Simulation summary

According to r2SCAN+rVV10, P4N3Cl11 in R3 has an average Bader volume of P of 5.1 Å3, an average Bader volume of N of 18.5 Å3 and an average Bader volume of Cl of 31.5 Å3.
At the r2SCAN level, SiO2 in P21/c shows an average Bader volume of Si of 2.7 Å3 and an average Bader volume of O of 18.5 Å3.
At the r2SCAN level, BaSr2CdO4 in Cmcm shows an average Bader volume of Ba of 24.7 Å3, an average Bader volume of Sr of 17.0 Å3, an average Bader volume of Cd of 16.0 Å3 and an average Bader volume of O of 17.0 Å3.
At the r2SCAN+rVV10 level, Pm2TeS2 in P-3m1, trigonal shows an average Bader volume of Pm of 19.4 Å3, an average Bader volume of Te of 43.7 Å3 and an average Bader volume of S of 29.2 Å3.
According to r2SCAN, Pd2AuO4 in I41/a, tetragonal has an average Bader volume of Pd of 13.3 Å3, an average Bader volume of Au of 16.1 Å3 and an average Bader volume of O of 10.5 Å3.
According to r2SCAN, Fe3AlGe in R-3m, rhombohedral has an average Bader volume of Fe of 13.8 Å3, an average Bader volume of Al of 9.4 Å3 and an average Bader volume of Ge of 17.6 Å3.
At the r2SCAN level, CsLiCdP2O7 in Pmc21, orthorhombic shows an average Bader volume of Cs of 35.9 Å3, an average Bader volume of Li of 3.0 Å3, an average Bader volume of Cd of 15.6 Å3, an average Bader volume of P of 2.9 Å3 and an average Bader volume of O of 17.0 Å3.
At the r2SCAN level, FeNi5Pd6 in P2/m, monoclinic shows an average Bader volume of Fe of 10.3 Å3, an average Bader volume of Ni of 11.0 Å3 and an average Bader volume of Pd of 15.2 Å3.
At the r2SCAN level, Ni2Ge in P-1 shows an average Bader volume of Ni of 11.1 Å3 and an average Bader volume of Ge of 12.8 Å3.
According to r2SCAN, Ni2PtIn in I-4m2 has an average Bader volume of Ni of 11.7 Å3, an average Bader volume of Pt of 18.9 Å3 and an average Bader volume of In of 13.8 Å3.
According to r2SCAN+U, CsU2(PO4)3 in P21/c, monoclinic has an average Bader volume of Cs of 37.2 Å3, an average Bader volume of U of 17.5 Å3, an average Bader volume of P of 2.8 Å3 and an average Bader volume of O of 17.4 Å3.
At the r2SCAN+rVV10 level, Y2In2SeS3 in P3m1, trigonal shows an average Bader volume of Y of 14.6 Å3, an average Bader volume of In of 28.1 Å3, an average Bader volume of Se of 32.4 Å3 and an average Bader volume of S of 29.9 Å3.
According to r2SCAN, Rb3InV2O8 in P-3m1, trigonal has an average Bader volume of Rb of 24.7 Å3, an average Bader volume of In of 11.5 Å3, an average Bader volume of V of 7.4 Å3 and an average Bader volume of O of 16.6 Å3.
According to r2SCAN, LuPdZn in P-62m has an average Bader volume of Lu of 15.0 Å3, an average Bader volume of Pd of 23.7 Å3 and an average Bader volume of Zn of 17.0 Å3.
At the r2SCAN+rVV10 level, PdGa2I6Br2 in C2/m, monoclinic shows an average Bader volume of Pd of 20.1 Å3, an average Bader volume of Ga of 14.7 Å3, an average Bader volume of I of 44.9 Å3 and an average Bader volume of Br of 41.4 Å3.
At the r2SCAN level, RhIrAsO6 in P-31c, trigonal shows an average Bader volume of Rh of 12.1 Å3, an average Bader volume of Ir of 11.8 Å3, an average Bader volume of As of 6.1 Å3 and an average Bader volume of O of 10.2 Å3.
According to r2SCAN+rVV10, CH6F6N3P in R-3m has an average Bader volume of C of 4.0 Å3, an average Bader volume of H of 2.8 Å3, an average Bader volume of P of 2.1 Å3, an average Bader volume of N of 15.2 Å3 and an average Bader volume of F of 13.6 Å3.
At the r2SCAN level, beta-cryolite (Na3AlF6) in Immm, orthorhombic shows an average Bader volume of Na of 8.9 Å3, an average Bader volume of Al of 2.9 Å3 and an average Bader volume of F of 15.5 Å3.
According to r2SCAN, Na2CeP2 in P-3m1, trigonal has an average Bader volume of Na of 10.2 Å3, an average Bader volume of Ce of 20.7 Å3 and an average Bader volume of P of 39.0 Å3.
At the r2SCAN level, PbFCl-type SmOCl shows an average Bader volume of Sm of 15.9 Å3, an average Bader volume of O of 12.3 Å3 and an average Bader volume of Cl of 25.3 Å3.
According to r2SCAN+rVV10, C10H16MnO9S in P21, monoclinic has an average Bader volume of Mn of 10.3 Å3, an average Bader volume of H of 4.0 Å3, an average Bader volume of C of 9.0 Å3, an average Bader volume of O of 15.9 Å3 and an average Bader volume of S of 24.1 Å3.
At the r2SCAN level, HfCuAl2 in Cmcm, orthorhombic shows an average Bader volume of Hf of 15.9 Å3, an average Bader volume of Cu of 22.2 Å3 and an average Bader volume of Al of 12.7 Å3.
According to r2SCAN, RaAlSi4O3N5 in Cmc21 has an average Bader volume of Ra of 29.1 Å3, an average Bader volume of Al of 3.6 Å3, an average Bader volume of Si of 3.1 Å3, an average Bader volume of O of 15.9 Å3 and an average Bader volume of N of 17.6 Å3.
At the r2SCAN level, Ni9Zn2Ge in P4/mmm, tetragonal shows an average Bader volume of Ni of 11.0 Å3, an average Bader volume of Zn of 10.4 Å3 and an average Bader volume of Ge of 12.2 Å3.